{"formula": "CH2OH on Ir(111) with 9.7 preadsorbed O atoms per nm²", "case": "1.03 nm² cell", "xc": "rev-vdW-DF2", "remark": "the layer rearranges into a higher form than its reference, and a lower one may exist; the search may have missed a lower arrangement of the layer", "net Bader charge on the adsorbate [e]": 0.11, "work function change on adsorption [eV]": -0.26, "highest harmonic wavenumber of the adsorbate [cm-1]": 3533}